Calculated properties

When In4 S5 (Pm) is calculated with HSE06 hybrid DFT, the cell volume per atom is 33.1 Å3/atom.

When Cs2 O4 Si1 Zn1 (I-4) is calculated with r2SCAN meta-GGA, the computed VBM–CBM gap is 4.76 eV.

We ran rev-vdW-DF2 on Au1 Br1 Se1 (P21/c) and found that its calculated density is 6.99 g cm⁻³ and its formation energy ΔE_cp relative to the most competing phases is 27 meV/atom.

When Mn1 Pt4 (I4/m) is calculated with r2SCAN meta-GGA, the magnetization M is 0.00 μB/atom.